Computed values

Crystal  Symmetry  Functional  Result
Ba₂V₃O₈(OH)  P2₁/m, no. 11  r²SCAN+U  largest site-resolved magnetic moment 1.52 μB; magnetization 0.00 T; magnetic energy difference ΔE = E_other − EFM (lowest-energy other order) -10.4 meV per magnetic atom
DyPdSb  P6₃mc, no. 186  r2SCAN meta-GGA  ρ_calc 9.65 g/cm³; formation energy with respect to competing phases 63 meV per atom; density of states at the Fermi level 0.07 per eV per atom